Relaxed structures from a DFT study of Sr on Ga's site in Ga2O3 (C2/m); on the Ga site with 6 O at a mean 2.00 Å

They can include metastable forms, forms that only their symmetry keeps from distorting, and reference structures, such as a clean host or a free molecule. Many lattices were held, and may come from another functional. Learned potentials proposed many of the starting structures, and made any amorphous part.

A supercell with the defect (67 Ga, 102 O and 1 Sr atoms, charge +2, net moment 3 μB), relaxed in HSE06:
170
Lattice="-3.3507 -4.5598 -11.2842 -1.3888 -12.1593 5.641 -10.8679 6.0797 -5.6454" pbc="T T T"
Ga -13.507 1.509 -15.272
O -13.021 -4.584 -13.485
O -13.051 -1.52 -13.507
O -13.011 1.537 -13.509
Ga -10.182 -3.063 -12.955
Ga -10.148 -0.02 -12.966
O -9.184 -4.581 -12.664
O -9.194 -1.55 -12.653
Ga -13.404 -6.089 -12.32
Ga -13.36 -3.047 -12.346
Ga -13.351 0.009 -12.347
O -11.516 -3.05 -11.653
O -11.49 0.005 -11.662
O -11.486 -6.128 -11.612
O -5.378 -4.567 -11.616
O -7.406 -6.099 -11.012
O -13.583 -7.62 -10.911
O -13.558 -4.595 -10.919
O -7.451 -3.077 -10.905
O -13.556 -1.52 -10.937
Ga -11.697 -10.663 -10.269
Ga -5.538 -6.114 -10.26
Ga -5.569 -3.024 -10.268
Ga -11.704 -7.608 -10.238
Ga -11.7 -4.549 -10.243
Ga -11.685 -1.517 -10.238
Ga -11.687 1.517 -10.23
O -9.803 -4.524 -9.966
O -9.768 1.52 -9.958
O -3.647 -6.08 -9.905
O -9.785 -1.516 -9.911
Ga -8.762 -9.216 -9.814
Ga -8.769 -5.998 -9.821
O -9.66 -7.607 -9.595
Ga -8.793 -3.023 -9.599
Ga -8.8 -0.003 -9.62
O -12.032 -12.163 -9.093
O -11.998 -9.121 -9.093
O -12.003 -6.096 -9.08
O -12.03 -3.041 -9.078
O -5.907 -1.543 -9.073
O -12.023 0.007 -9.078
O -11.965 3.067 -9.088
O -5.911 -7.599 -9.05
O -5.994 -4.621 -9.029
O -7.946 -9.626 -8.17
O -7.96 -5.578 -8.17
O -8.334 0.041 -7.852
O -8.345 -12.272 -7.839
O -8.357 -2.933 -7.825
Ga -5.453 -13.674 -7.303
Ga -11.712 -9.211 -7.305
Ga -5.297 -7.599 -7.292
Ga -11.721 -6.002 -7.295
Ga -5.424 -4.559 -7.255
Ga -11.552 -3.031 -7.312
Ga -5.469 -1.516 -7.297
Ga -11.577 0.009 -7.3
Ga -11.535 3.05 -7.312
Ga -5.41 -10.644 -7.246
O -10.545 -10.622 -7.083
Sr -8.564 -7.603 -7.065
O -10.558 -4.587 -7.069
O -4.44 -12.17 -7.031
O -4.382 -9.155 -7.035
O -4.382 -6.041 -7.045
O -4.457 -3.03 -7.03
O -10.599 -1.505 -6.987
O -10.584 1.522 -7.008
O -10.562 4.575 -7.041
O -10.892 -7.604 -6.801
Ga -8.679 -13.749 -6.675
Ga -2.569 -3.047 -6.691
Ga -8.684 -1.442 -6.668
Ga -8.672 1.554 -6.71
Ga -8.631 -10.797 -6.641
Ga -8.65 -4.399 -6.623
O -6.778 -13.709 -5.997
O -6.738 -10.708 -5.979
O -12.968 -9.149 -5.979
O -12.979 -6.045 -5.969
O -6.75 -4.496 -5.982
O -6.786 -1.494 -5.989
O -6.796 1.544 -6.018
O -6.537 -7.602 -5.92
O -8.833 -12.222 -5.262
O -8.765 -9.292 -5.321
O -8.774 -5.904 -5.314
O -2.702 -4.561 -5.289
O -2.732 -1.515 -5.284
O -8.845 0.021 -5.273
O -8.843 3.052 -5.308
O -8.855 -2.972 -5.249
Ga -6.931 -12.173 -4.56
Ga -6.902 -9.125 -4.6
Ga -13.132 -7.592 -4.613
Ga -6.909 -6.081 -4.602
Ga -6.94 -3.023 -4.572
Ga -6.955 0.01 -4.594
Ga -6.954 3.035 -4.608
O -11.064 -7.585 -4.542
O -5.022 -12.186 -4.259
O -11.172 -4.532 -4.302
O -5.033 -3.04 -4.252
O -5.051 0.009 -4.271
O -5.066 -15.236 -4.234
O -4.997 -9.15 -4.243
O -5.01 -6.078 -4.244
O -11.214 -1.478 -4.227
O -11.174 1.52 -4.244
Ga -10.097 -9.167 -4.059
Ga -4.059 -13.711 -3.965
Ga -4.028 -10.671 -3.967
Ga -4.031 -7.611 -3.996
Ga -10.104 -6.001 -4.045
Ga -4.034 -4.56 -4
Ga -10.211 -3.003 -3.963
Ga -4.072 -1.509 -3.999
Ga -10.164 0.011 -3.964
Ga -10.159 3.038 -3.993
O -7.324 -7.601 -3.454
O -7.269 -10.645 -3.429
O -7.269 -4.55 -3.431
O -7.284 -1.516 -3.427
O -7.303 1.521 -3.441
O -9.76 -9.091 -2.268
O -9.743 -6.067 -2.255
O -3.572 -13.685 -2.197
O -3.562 -10.663 -2.195
O -3.566 -7.61 -2.213
O -3.536 -4.563 -2.24
O -9.712 -3.037 -2.202
O -3.551 -1.527 -2.247
O -3.569 1.483 -2.212
Ga -6.833 -10.627 -1.658
Ga -6.826 -7.594 -1.686
Ga -6.82 -4.559 -1.672
Ga -6.831 -1.534 -1.666
O -5.861 -12.16 -1.372
O -5.837 -9.11 -1.38
O -5.827 -6.077 -1.389
O -11.975 -4.547 -1.368
O -5.839 -3.044 -1.287
Ga -3.933 -9.129 -1.061
Ga -10.047 -7.587 -1.088
Ga -3.912 -6.09 -1.097
Ga -10.066 -4.553 -1.058
Ga -3.894 -3.048 -1.124
Ga -3.914 -0.023 -1.088
Ga -3.978 -12.16 -1.04
O -2.036 -9.124 -0.372
O -8.184 -7.595 -0.402
O -8.146 -4.542 -0.351
O -2.011 -3.036 -0.368
O -2.036 -6.08 -0.329
O -10.221 -6.067 0.338
O -4.055 -4.549 0.271
O -4.114 -10.622 0.372
O -4.094 -7.588 0.369
Ga -2.227 -7.63 0.999
Ga -2.192 -4.527 1.021
Ga -2.23 -10.632 1.065
O -6.449 -6.127 1.304
O -6.441 -9.127 1.364
Ga -5.452 -10.636 1.661
Ga -5.437 -7.627 1.672
O -2.497 -12.175 2.213
O -2.557 -9.108 2.205
O -2.645 -6.019 2.263
Ga -2.079 -12.149 3.997
